First-principles data

HSE06 predicts that Ba15SrCu32O32 (I-4m2) has a calculated band gap with SOC of 2.57 eV, a density of 5.86 g/cm3 and an E_hull (compound itself excluded from the hull) of 0 meV per atom.
HSE06 predicts that InAl7N8 (Cm) has a calculated band gap with SOC of 4.56 eV, a density of 3.94 g/cm3 and an E_hull (compound itself excluded from the hull) of 54 meV per atom.
r²SCANh predicts that ZrBe8Sn7As12P4 (P1) has a calculated band gap with SOC of 1.32 eV, a density of 4.86 g/cm3 and an E_hull (compound itself excluded from the hull) of 69 meV per atom.
r²SCANh predicts that Bi23Ge2SbO40 (P1) has a calculated band gap with SOC of 3.24 eV, a density of 9.03 g/cm3 and an E_hull (compound itself excluded from the hull) of 5 meV per atom.